Relaxed structures from a DFT study of a free-standing (111) film of 6 cation layers cut from polar orthorhombic (Pca21) HfO2; polar axis c, with 1 × (OH⁻ added on the positive face and H⁺ added on the negative face), doped with 1 Ti for Hf per 45 Å² cell

They can include metastable forms, forms that only their symmetry keeps from distorting, and reference structures, such as a clean host or a free molecule. Many lattices were held, and may come from another functional. Learned potentials proposed many of the starting structures, and made any amorphous part.

A film (2 H, 23 Hf, 49 O and 1 Ti atoms), relaxed in r2SCAN+rVV10:
75
Lattice="7.1084 0 0 3.5377 6.319 0 0 0 32.6" pbc="T T F"
H 5.643 5.283 6.976
O 5.642 4.535 7.584
O 0.729 0.327 8.051
O 8.667 5.656 8.066
O 3.622 2.523 8.236
Hf 3.58 4.845 8.719
Hf 5.212 1.264 8.986
Hf 1.816 1.706 8.995
O 6.851 2.558 8.991
Hf 7.13 4.605 9.096
O 3.328 0.297 9.616
O 9.042 3.706 9.767
O 5.014 4.63 10.075
O 9.852 6.315 10.23
O 4.608 2.025 10.9
O 1.569 1.397 10.999
O 7.2 4.597 11.278
Hf 3.45 0.444 11.754
Hf 8.768 3.338 11.926
Hf 5.32 3.673 11.866
Hf 7.121 0.211 12.05
O 3.326 4.444 12.184
O 6.911 2.273 12.547
O 5.439 5.72 12.739
O 5.12 0.172 12.857
O 2.828 1.98 13.098
O 8.128 4.026 13.868
O 5.123 3.388 13.954
O 7.198 0.282 14.276
Hf 6.979 2.441 14.675
Hf 8.875 5.672 14.792
Hf 5.196 5.318 14.882
O 3.346 0.124 15.03
Hf 3.551 2.228 14.982
O 3.334 4.271 15.499
O 5.413 1.403 15.658
O 1.56 2.157 15.779
O 6.37 3.984 16.047
O 4.583 6.016 16.821
O 8.66 5.399 16.884
O 3.625 2.276 17.214
Hf 3.408 4.441 17.626
Hf 1.761 1.365 17.727
Hf 5.196 0.998 17.808
Hf 7.087 4.229 17.919
O 6.884 2.118 17.953
O 6.868 6.272 18.44
O 8.941 3.411 18.593
O 5.1 4.141 18.714
O 9.927 5.995 18.977
O 1.568 1.102 19.842
O 4.601 1.668 19.76
O 7.155 4.276 20.154
Hf 3.405 0.125 20.55
Hf 5.298 3.345 20.665
Hf 8.714 3.017 20.789
Hf 3.531 6.245 20.849
O 3.309 4.113 20.866
O 6.846 1.935 21.407
O 5.356 5.419 21.503
O 8.658 6.071 21.624
O 2.874 1.676 21.934
O 5.118 3.215 22.743
O 8.11 3.666 22.713
O 3.652 6.29 23.115
Ti 5.097 4.952 23.503
Hf 8.818 5.421 23.524
Hf 6.922 2.105 23.592
Hf 3.334 2.061 23.824
O 6.658 5.885 23.823
O 5.138 1.071 24.274
O 3.258 4.124 24.252
O 1.514 1.837 24.595
O 6.076 3.607 24.89
H 6.551 4.004 25.624

A film (2 H, 23 Hf, 49 O and 1 Ti atoms), relaxed in r2SCAN+rVV10:
75
Lattice="7.1084 0 0 3.5377 6.319 0 0 0 32.7" pbc="T T F"
H 5.64 5.298 6.98
O 5.64 4.549 7.586
O 0.728 0.342 8.051
O 8.665 5.672 8.068
O 3.62 2.539 8.238
Hf 3.577 4.861 8.721
Hf 5.21 1.279 8.988
Hf 1.813 1.721 8.996
O 6.848 2.573 8.992
Hf 7.128 4.62 9.098
O 3.326 0.312 9.616
O 9.04 3.722 9.768
O 5.012 4.645 10.077
O 6.313 0.011 10.231
O 4.605 2.04 10.901
O 1.567 1.412 11
O 7.198 4.613 11.279
Hf 3.447 0.458 11.754
Hf 8.766 3.353 11.927
Hf 5.318 3.688 11.868
Hf 7.12 0.225 12.051
O 3.324 4.459 12.186
O 6.909 2.288 12.546
O 5.438 5.733 12.741
O 5.118 0.187 12.857
O 2.823 1.993 13.099
O 8.125 4.041 13.869
O 5.12 3.4 13.954
O 7.197 0.298 14.276
Hf 6.977 2.455 14.675
Hf 8.874 5.687 14.792
Hf 5.195 5.333 14.883
O 3.344 0.138 15.03
Hf 3.548 2.241 14.982
O 3.333 4.286 15.496
O 5.412 1.417 15.661
O 1.557 2.174 15.785
O 6.365 3.995 16.048
O 4.582 6.033 16.821
O 8.657 5.412 16.882
O 3.622 2.289 17.212
Hf 3.407 4.454 17.621
Hf 1.761 1.381 17.736
Hf 5.191 1.012 17.809
Hf 7.089 4.238 17.916
O 6.881 2.13 17.962
O 6.865 6.28 18.433
O 8.946 3.428 18.598
O 5.095 4.157 18.715
O 9.925 6.006 18.972
O 4.575 1.686 19.763
O 1.586 1.129 19.855
O 7.16 4.289 20.143
Hf 3.405 0.114 20.542
Hf 5.301 3.352 20.664
Hf 8.712 3.048 20.814
Hf 3.535 6.261 20.836
O 3.312 4.12 20.906
O 6.851 1.961 21.36
O 5.359 5.421 21.508
O 8.655 6.085 21.603
O 2.847 1.646 22.001
O 5.12 3.129 22.731
O 8.052 3.71 22.715
O 0.076 0.062 23.052
Hf 6.886 2.112 23.527
Hf 8.833 5.456 23.544
Hf 4.988 4.88 23.627
Ti 3.244 1.601 23.788
O 6.736 6.016 23.887
O 5.163 1.099 24.298
O 3.198 4.296 24.379
O 1.616 1.779 24.507
O 6.209 3.62 24.932
H 6.684 3.888 25.72

A film (2 H, 23 Hf, 49 O and 1 Ti atoms), relaxed in r2SCAN+rVV10:
75
Lattice="7.1084 0 0 3.5377 6.319 0 0 0 32.6" pbc="T T F"
H 5.651 5.288 6.999
O 5.65 4.54 7.606
O 0.738 0.332 8.073
O 8.676 5.661 8.088
O 3.632 2.529 8.259
Hf 3.588 4.85 8.741
Hf 5.221 1.269 9.007
Hf 1.825 1.711 9.015
O 6.859 2.563 9.01
Hf 7.139 4.61 9.116
O 3.337 0.301 9.635
O 9.051 3.711 9.787
O 5.022 4.635 10.096
O 6.323 0 10.251
O 4.616 2.029 10.92
O 1.578 1.401 11.019
O 7.209 4.602 11.297
Hf 3.459 0.448 11.774
Hf 8.777 3.342 11.946
Hf 5.329 3.677 11.886
Hf 7.131 0.215 12.07
O 3.335 4.448 12.205
O 6.92 2.277 12.564
O 5.449 5.723 12.76
O 5.129 0.176 12.876
O 2.835 1.983 13.118
O 8.136 4.03 13.887
O 5.132 3.39 13.972
O 7.207 0.286 14.294
Hf 6.988 2.444 14.693
Hf 8.885 5.674 14.811
Hf 5.205 5.322 14.903
Hf 3.56 2.231 15.001
O 3.354 0.127 15.052
O 3.344 4.275 15.517
O 5.423 1.404 15.675
O 1.569 2.163 15.799
O 6.374 3.985 16.066
O 4.588 6.021 16.842
O 8.668 5.397 16.901
O 3.637 2.28 17.232
Hf 3.417 4.444 17.649
Hf 1.771 1.371 17.746
Hf 5.21 0.997 17.82
Hf 7.096 4.226 17.937
O 6.894 2.121 17.968
O 6.877 6.277 18.445
O 8.953 3.412 18.618
O 5.105 4.146 18.74
O 9.927 5.996 19.001
O 4.625 1.67 19.774
O 1.572 1.103 19.861
O 7.159 4.273 20.156
Hf 3.419 0.125 20.542
Hf 5.314 3.333 20.692
Hf 8.714 3.032 20.829
O 3.323 4.123 20.907
Hf 3.543 6.255 20.875
O 6.881 1.941 21.456
O 5.4 5.416 21.544
O 8.653 6.077 21.632
O 2.883 1.669 21.934
O 8.046 3.71 22.726
O 5.067 3.126 22.75
O 3.62 6.301 23.099
Hf 8.831 5.454 23.548
Ti 6.986 2.091 23.562
Hf 5.121 4.949 23.601
Hf 3.441 1.989 23.791
O 6.81 6.079 23.969
O 5.312 1.144 24.277
O 3.247 4.087 24.324
O 1.409 1.817 24.436
O 6.258 3.562 24.859
H 6.822 3.79 25.601

A film (2 H, 23 Hf, 49 O and 1 Ti atoms), relaxed in r2SCAN+rVV10:
75
Lattice="7.1084 0 0 3.5377 6.319 0 0 0 32.7" pbc="T T F"
H 5.632 5.306 7.022
O 5.632 4.556 7.628
O 0.724 0.347 8.089
O 8.657 5.677 8.107
O 3.613 2.547 8.278
Hf 3.571 4.868 8.76
Hf 5.204 1.288 9.026
Hf 1.806 1.729 9.033
O 6.844 2.579 9.023
Hf 7.121 4.627 9.137
O 3.319 0.319 9.655
O 9.033 3.73 9.81
O 5.004 4.651 10.12
O 6.308 0.016 10.264
O 4.608 2.048 10.937
O 1.558 1.423 11.037
O 7.186 4.615 11.319
Hf 3.442 0.465 11.79
Hf 5.308 3.698 11.915
Hf 8.757 3.36 11.964
Hf 7.111 0.231 12.085
O 3.318 4.463 12.23
O 6.901 2.29 12.592
O 5.427 5.75 12.776
O 5.111 0.189 12.885
O 2.839 2.009 13.124
O 8.108 4.042 13.909
O 5.145 3.436 14.022
O 7.185 0.298 14.307
Hf 6.97 2.452 14.714
Hf 8.864 5.679 14.829
Hf 5.184 5.358 14.936
Hf 3.54 2.243 15.012
O 3.338 0.136 15.054
O 3.324 4.272 15.523
O 5.397 1.434 15.683
O 1.554 2.147 15.773
O 6.402 4.034 16.177
O 4.51 6.045 16.83
O 8.653 5.41 16.886
O 3.579 2.273 17.246
Hf 3.356 4.443 17.642
Hf 1.71 1.377 17.733
Hf 5.153 0.978 17.809
Ti 7.007 4.179 17.931
O 6.834 2.169 17.969
O 6.842 6.193 18.4
O 8.836 3.446 18.548
O 5.121 4.132 18.667
O 9.916 6.013 18.97
O 4.553 1.65 19.74
O 1.557 1.098 19.817
O 7.121 4.262 20.129
Hf 3.377 0.086 20.503
Hf 5.288 3.319 20.628
Hf 8.682 3.018 20.767
O 3.297 4.094 20.801
Hf 3.506 6.238 20.833
O 6.834 1.925 21.359
O 5.336 5.396 21.492
O 8.627 6.059 21.596
O 2.818 1.651 21.913
O 5.075 3.115 22.718
O 8.055 3.677 22.687
O 3.574 6.299 23.065
Hf 8.777 5.426 23.519
Hf 6.911 2.072 23.558
Hf 5.057 4.934 23.572
Hf 3.338 1.942 23.8
O 6.769 6 23.872
O 5.202 1.084 24.324
O 3.203 4.088 24.276
O 1.495 1.752 24.558
O 6.158 3.601 24.913
H 6.658 3.892 25.678

A film (2 H, 23 Hf, 49 O and 1 Ti atoms), relaxed in r2SCAN+rVV10:
75
Lattice="7.1084 0 0 3.5377 6.319 0 0 0 32.7" pbc="T T F"
H 5.657 5.294 7.015
O 5.655 4.547 7.623
O 0.742 0.339 8.091
O 8.679 5.668 8.104
O 3.635 2.536 8.276
Hf 3.591 4.856 8.756
Hf 5.224 1.276 9.022
Hf 1.828 1.719 9.034
O 6.863 2.57 9.026
Hf 7.143 4.617 9.135
O 3.34 0.309 9.654
O 9.054 3.719 9.805
O 5.027 4.64 10.111
O 6.327 0.007 10.266
O 4.622 2.036 10.936
O 1.581 1.411 11.039
O 7.212 4.61 11.317
Hf 3.462 0.459 11.793
Hf 5.332 3.685 11.901
Hf 8.782 3.351 11.971
Hf 7.13 0.223 12.084
O 3.34 4.457 12.22
O 6.922 2.284 12.585
O 5.448 5.731 12.772
O 5.132 0.189 12.895
O 2.843 1.993 13.139
O 8.14 4.04 13.908
O 5.132 3.396 13.992
O 7.209 0.291 14.312
Hf 6.993 2.448 14.71
Hf 8.88 5.696 14.838
Hf 5.203 5.328 14.904
Hf 3.58 2.231 15.029
O 3.346 0.135 15.053
O 3.33 4.276 15.545
O 5.426 1.417 15.698
O 1.578 2.172 15.824
O 6.401 3.999 16.063
O 4.601 6.015 16.841
O 8.675 5.494 16.927
O 3.692 2.251 17.265
Hf 3.392 4.473 17.65
Hf 1.803 1.354 17.731
Ti 5.235 1.031 17.831
O 6.769 2.076 17.948
Hf 7.072 4.267 17.925
O 6.874 6.286 18.428
O 8.899 3.398 18.554
O 5.089 4.205 18.739
O 9.862 6.036 18.97
O 4.62 1.676 19.703
O 1.56 1.112 19.824
O 7.156 4.285 20.145
Hf 3.42 0.138 20.516
Hf 5.298 3.339 20.645
Hf 8.709 3.029 20.787
O 3.307 4.13 20.84
Hf 3.523 6.264 20.819
O 6.862 1.953 21.377
O 5.368 5.431 21.498
O 8.65 6.103 21.611
O 2.874 1.688 21.907
O 5.102 3.146 22.733
O 8.091 3.703 22.699
O 0.062 0.012 23.068
Hf 8.81 5.455 23.528
Hf 6.94 2.102 23.57
Hf 5.089 4.976 23.572
Hf 3.379 1.978 23.811
O 6.803 6.037 23.875
O 5.234 1.116 24.344
O 3.236 4.12 24.286
O 1.533 1.776 24.556
O 6.193 3.64 24.917
H 6.688 3.932 25.685

A film (2 H, 23 Hf, 49 O and 1 Ti atoms), relaxed in r2SCAN+rVV10:
75
Lattice="7.1084 0 0 3.5377 6.319 0 0 0 32.6" pbc="T T F"
H 5.584 5.35 6.975
O 5.546 4.565 7.536
O 8.726 5.652 7.998
O 0.953 0.46 8.149
O 3.584 2.47 8.23
Hf 3.555 4.836 8.701
Hf 5.179 1.269 8.956
Ti 1.93 1.655 9.016
O 6.745 2.571 8.964
Hf 7.122 4.557 9.024
O 3.334 0.26 9.564
O 9.042 3.646 9.678
O 4.994 4.616 10.039
O 9.857 6.27 10.156
O 1.584 1.362 10.896
O 4.589 1.991 10.865
O 7.211 4.559 11.194
Hf 3.451 0.398 11.692
Hf 8.775 3.29 11.837
Hf 5.337 3.631 11.801
Hf 7.137 0.162 11.972
O 3.327 4.398 12.122
O 6.926 2.222 12.462
O 5.447 5.67 12.671
O 5.131 0.127 12.779
O 2.807 1.928 13.032
O 8.121 3.983 13.788
O 5.131 3.332 13.878
O 7.209 0.234 14.199
Hf 6.991 2.389 14.597
Hf 8.886 5.619 14.712
Hf 5.205 5.266 14.811
Hf 3.558 2.175 14.905
O 3.353 0.073 14.957
O 3.342 4.219 15.418
O 5.423 1.349 15.58
O 1.567 2.112 15.708
O 6.371 3.928 15.976
O 4.587 5.964 16.746
O 8.669 5.34 16.804
O 3.636 2.224 17.133
Hf 3.418 4.385 17.548
Hf 5.205 0.942 17.725
Hf 1.772 1.311 17.652
Hf 7.098 4.171 17.846
O 6.894 2.062 17.88
O 6.88 6.217 18.353
O 8.956 3.354 18.523
O 5.106 4.09 18.644
O 9.925 5.934 18.9
O 4.606 1.619 19.678
O 1.58 1.041 19.76
O 7.166 4.224 20.072
Hf 3.417 0.069 20.465
Hf 5.315 3.28 20.593
Hf 8.726 2.964 20.721
O 3.326 4.061 20.814
Hf 3.538 6.191 20.762
O 6.873 1.885 21.308
O 5.38 5.358 21.44
O 8.66 6.035 21.546
O 2.862 1.61 21.86
O 8.09 3.637 22.637
O 5.115 3.07 22.676
O 3.614 6.261 23.008
Hf 6.952 2.03 23.508
Hf 5.097 4.898 23.518
Hf 8.82 5.384 23.464
Hf 3.385 1.903 23.756
O 6.81 5.963 23.819
O 3.244 4.048 24.225
O 5.244 1.041 24.281
O 1.54 1.711 24.505
O 6.198 3.564 24.862
H 6.7 3.858 25.625

A film (2 H, 23 Hf, 49 O and 1 Ti atoms), relaxed in r2SCAN+rVV10:
75
Lattice="7.1084 0 0 3.5377 6.319 0 0 0 33.1" pbc="T T F"
H 6.157 5.227 6.987
O 6.383 4.537 7.611
O 0.803 0.108 8.53
O 3.5 2.221 8.482
O 8.77 5.78 8.573
O 6.84 2.481 9.334
Hf 5.067 1.38 9.377
Hf 1.789 1.668 9.385
Hf 7.136 4.582 9.403
Ti 3.369 5.216 9.419
O 3.288 0.23 10.081
O 9.023 3.692 10.135
O 4.945 4.492 10.285
O 6.318 0.085 10.705
O 4.525 2.037 11.315
O 1.545 1.407 11.42
O 7.143 4.585 11.699
Hf 3.417 0.436 12.169
Hf 5.268 3.706 12.211
Hf 8.732 3.354 12.306
Hf 7.12 0.269 12.542
O 3.296 4.479 12.533
O 6.865 2.303 12.957
O 5.396 5.729 13.143
O 5.095 0.188 13.273
O 2.774 2 13.512
O 5.079 3.412 14.341
O 8.106 4.047 14.279
O 7.17 0.308 14.703
Hf 6.939 2.482 15.083
Hf 8.83 5.692 15.207
Hf 5.163 5.325 15.297
O 3.305 0.143 15.434
Hf 3.509 2.254 15.379
O 3.299 4.294 15.909
O 5.373 1.429 16.063
O 1.518 2.185 16.193
O 6.33 4.004 16.458
O 4.549 6.033 17.234
O 8.62 5.418 17.294
O 3.586 2.301 17.622
Hf 3.371 4.461 18.036
Hf 1.723 1.388 18.134
Hf 5.156 1.024 18.211
Hf 7.051 4.249 18.338
O 6.846 2.141 18.363
O 6.833 6.296 18.842
O 8.907 3.434 19.011
O 5.06 4.164 19.129
O 9.881 6.016 19.384
O 1.531 1.123 20.246
O 4.561 1.698 20.166
O 7.117 4.304 20.559
Hf 3.367 0.151 20.952
Hf 5.266 3.361 21.081
Hf 8.678 3.045 21.207
Hf 10.598 6.274 21.248
O 3.278 4.143 21.298
O 6.825 1.967 21.796
O 5.331 5.44 21.927
O 8.612 6.115 22.032
O 2.815 1.694 22.346
O 8.043 3.719 23.124
O 5.066 3.154 23.164
O 0.027 0.025 23.495
Hf 6.903 2.113 23.996
Hf 5.047 4.982 24.006
Hf 8.771 5.467 23.95
Hf 3.336 1.987 24.242
O 6.761 6.046 24.302
O 3.195 4.131 24.713
O 5.195 1.125 24.767
O 1.491 1.792 24.991
O 6.151 3.648 25.349
H 6.651 3.942 26.113

A film (2 H, 23 Hf, 49 O and 1 Ti atoms), relaxed in r2SCAN+rVV10:
75
Lattice="7.1084 0 0 3.5377 6.319 0 0 0 32.6" pbc="T T F"
H 5.496 3.782 6.987
O 5.479 4.585 7.518
O 8.719 5.687 7.988
O 0.94 0.472 8.189
O 3.597 2.513 8.195
Hf 3.549 4.871 8.677
O 6.736 2.607 8.88
Hf 5.175 1.291 8.951
Ti 1.924 1.682 8.996
Hf 7.101 4.601 8.999
O 3.327 0.303 9.549
O 9.019 3.678 9.652
O 4.989 4.673 10.03
O 9.831 6.309 10.158
O 4.578 2.038 10.848
O 1.572 1.401 10.88
O 7.2 4.596 11.169
Hf 3.441 0.44 11.678
Hf 8.764 3.33 11.816
Hf 5.323 3.678 11.787
Hf 7.129 0.204 11.96
O 3.315 4.44 12.108
O 6.914 2.266 12.445
O 5.441 5.712 12.66
O 5.119 0.173 12.768
O 2.797 1.97 13.015
O 8.11 4.026 13.769
O 5.119 3.376 13.864
O 7.198 0.277 14.184
Hf 6.979 2.434 14.58
Hf 8.873 5.662 14.696
Hf 5.194 5.31 14.798
O 3.342 0.117 14.943
Hf 3.546 2.219 14.89
O 3.33 4.264 15.403
O 5.412 1.394 15.565
O 1.555 2.156 15.691
O 6.362 3.973 15.959
O 4.576 6.01 16.731
O 8.656 5.386 16.789
O 3.623 2.271 17.118
Hf 3.404 4.431 17.532
Hf 1.759 1.358 17.637
Hf 5.193 0.989 17.709
Hf 7.085 4.218 17.83
O 6.881 2.11 17.864
O 6.867 6.265 18.337
O 8.942 3.401 18.507
O 5.093 4.136 18.627
O 9.913 5.982 18.883
O 1.566 1.089 19.744
O 4.594 1.666 19.663
O 7.152 4.272 20.056
Hf 3.403 0.117 20.449
Hf 5.301 3.328 20.577
Hf 8.712 3.012 20.705
Hf 3.524 6.24 20.746
O 3.312 4.11 20.796
O 6.859 1.934 21.293
O 5.365 5.406 21.424
O 8.646 6.082 21.53
O 2.849 1.659 21.844
O 8.077 3.685 22.622
O 5.101 3.12 22.661
O 3.599 6.31 22.992
Hf 8.805 5.433 23.448
Hf 6.937 2.079 23.493
Hf 5.082 4.948 23.502
Hf 3.37 1.952 23.74
O 6.796 6.012 23.801
O 3.23 4.097 24.211
O 5.23 1.09 24.266
O 1.525 1.758 24.489
O 6.185 3.614 24.846
H 6.683 3.904 25.613
